HSE06-D3(BJ)//r2SCAN+rVV10 run on methylated a-SiO2 slab modeling SiOCH, bearing 2.8 Si-CH3 groups and 1.4 OH groups per nm², reaction C6H15OSi* + H* → C6H16OSi at a full inhibitor layer of (tert-butyl)(dimethylamino)dimethylsilane (bound by SiMe2(tBu)(NMe2) + H* → SiC6H15* + C2H7N; 0.7 per nm²), lateral cell area: 1.45 nm² (remark: r2SCAN+rVV10 missed its lab check on layers' densities and losses; from a constrained structure, not a true saddle; one patch of a glass that a learned potential made; the products lie above the transition state; the saddle may be that of another motion; the slab may have a lower form) finished: activation barrier = 5.90 eV
rev-vdW-DF2 run on the reaction CH3C(C)OH* → CH3C(C)O* + H* on Rh(111) finished: O-H distance in the transition state (breaking bond) = 1.43 Å, magnitude of the transition state's imaginary frequency (rigid slab) = 921 cm-1, net Bader charge on the adsorbate in the transition state = -0.15 e, zero-point correction to the forward barrier = -0.18 eV
rev-vdW-DF2 run on the reaction SiH2N(C(CH3)(NCH(CH3)2))(CH(CH3)2)* → SiHN(C(CH3)(NCH(CH3)2))(CH(CH3)2)* + H* on Si-terminated NiSi2(111) (remark: this method missed its lab check) finished: activation barrier from the adsorbed reactant = 0.65 eV
ωB97M-V//ωB97X-D3(BJ) run on electron-induced loss of a singly charged fluorine cation from gas-phase NbOF3 leaving neutral NbOF2 and 2 free electrons (remark: not checked against measurements) finished: thermochemical threshold energy at 0 K = 23.61 eV
scalar-relativistic PBE0 run on an isolated pair of neutral Sr and In atoms, lowest electronic state found, relative to the separate atoms (remark: not checked against measurements) finished: interaction energy (0.3 Å apart) = 10975.7 eV, interaction energy (0.35 Å apart) = 7514.0 eV, interaction energy (0.4 Å apart) = 5254.7 eV, interaction energy (0.45 Å apart) = 3711.8 eV, interaction energy (0.5 Å apart) = 2709.5 eV, interaction energy (0.6 Å apart) = 1558.2 eV
LAK on r2SCAN geometries run on amorphous gallium-zinc oxide (1:2 Ga:Zn), O atom (of a hydroxyl; neighbours Ga at 1.89 Å (which has 4 O), Ga at 2.05 Å (5 O); H at 1.008 Å; 1.01 Å from the defect) at interstitial H (charge -1; as a hydroxyl; nearest metals Ga at 2.3 Å, Ga at 2.5 Å, Ga at 2.6 Å, Zn at 3.1 Å and Zn at 3.1 Å) (remark: such values missed their lab check; a learned potential made the glass; metals trap two of the electrons, and in HSE06 such forms are almost never as stable as charge +1) finished: quadrupole coupling C_Q of ¹⁷O = 5.42 MHz, field-gradient asymmetry η = 0.42
PBE0-D3(BJ)//ωB97X-D3(BJ) run on gaseous Mo(CO)(N2)⁻, quartet, anion of: carbonyl(dinitrogen)molybdenum (remark: a ground state's spin is unsure) finished: electronic energy of the sextet relative to the quartet = 0.50 eV
r2SCAN on HSE06 geometries run on beta-silicon nitride, pair made of an O atom occupying a N lattice site and an O interstitial defect, charge 0, spin 1/2, on the N site with 3 Si at a mean 1.73 Å, about Cs symmetry, nucleus: Si with 4 N at 1.71 to 1.77 Å, 2.92 Å from the atom with the most spin, mean of 2 alike finished: net spin on the atom (in its Voronoi cell) = 0.001 electrons
a collision-limit estimate on PBE0-D3(BJ) run on the gas-phase reaction InF2(OH) → InF(OH) + F (remark: not checked against measurements) finished: log10 of an upper bound on the high-pressure rate constant in s⁻¹ (200 °C) = -29.3, log10 of an upper bound on the high-pressure rate constant in s⁻¹ (300 °C) = -21.2, log10 of an upper bound on the high-pressure rate constant in s⁻¹ (400 °C) = -15.6
r2SCAN with half a core hole run on amorphous 4:2:3 indium-gallium-zinc oxide, O atom (neighbours Zn at 2.06 Å (which has 4 O), In at 2.14 Å (6 O), In at 2.15 Å (6 O), In at 2.20 Å (5 O)), defect-free quenched configuration #1, spectral broadening 1 eV, measured ZnO peak used as the energy calibration standard (remark: not checked against measurements; a learned potential made the glass) finished: peak cross-section of the O K-edge absorption (1st of 5 peaks) = 1.21 Mb, peak cross-section of the O K-edge absorption (2nd of 5 peaks) = 0.86 Mb, peak cross-section of the O K-edge absorption (3rd of 5 peaks) = 0.97 Mb, peak cross-section of the O K-edge absorption (4th of 5 peaks) = 0.64 Mb, peak cross-section of the O K-edge absorption (5th of 5 peaks) = 0.55 Mb
DFT-r2SCAN run on O solute at the Σ3 (111)[1-10] STGB in fcc Al, 1 solute atom per 0.83 nm² (remark: not checked against measurements) finished: free-surface segregation energy from an interstitial site in bulk Al (negative if bound) (solute at its most stable site on either fracture surface) = -0.89 eV
HSE06 (relaxed in HSE06) + transition-state theory with r2SCAN prefactors run on oxygen vacancy (V_O) in amorphous indium gallium zinc oxide with In:Ga:Zn = 3:1:1 (remark: a learned potential made the glass; not checked against measurements) finished: standard deviation over samples of the activation energy of the defect's diffusivity (charge +2, 100 to 400 °C) = 0.36 eV
B3LYP-D4/C-PCM run on wet-etch step in which HCl in water breaks the Si-O bond of the SiO2 cluster model Si(OH)2F-OSiH3, direct mechanism with no adduct intermediate, 3 additional explicit waters, preformed etchant complex at 1 mol/L (remark: this method missed its lab check) finished: Gibbs energy rise at 25 °C (between the two points that set ωB97M-V's barrier) = 97.4 kJ/mol
ωB97M-V//ωB97X-D3(BJ) run on gas-phase reaction Zr(O)H⁻ → ZrO + H⁻ (remark: not checked against measurements; a ground state's spin is unsure; spin-contaminated) finished: dissociation energy at 0 K = 3.19 eV
harmonic transition-state theory on optB88-vdW//rev-vdW-DF2 run on splitting of CH3N(CH2)CH2CHN(CH2)CH3* into CH3NCH2CHN(CH2)CH3* + CH2* on the mixed cobalt/silicon-terminated CoSi(100) surface (remark: the same calculation in rev-vdW-DF2 missed its lab check on barriers) finished: log10 of the forward rate constant in s⁻¹ (200 °C) = 3.0, log10 of the forward rate constant in s⁻¹ (300 °C) = 4.8, log10 of the forward rate constant in s⁻¹ (400 °C) = 6.2, log10 of the backward rate constant in s⁻¹ (300 °C, per site at unit coverages) = 1.5
a collision-limit estimate on CCSD(T)//PBE0-D3(BJ) run on gas-phase reaction [ScEt3]2 → 2 ScEt3 (remark: not checked against measurements) finished: log10 of an upper bound on the high-pressure rate constant in s⁻¹ (200 °C) = -3.6, log10 of an upper bound on the high-pressure rate constant in s⁻¹ (300 °C) = 0.5, log10 of an upper bound on the high-pressure rate constant in s⁻¹ (400 °C) = 3.3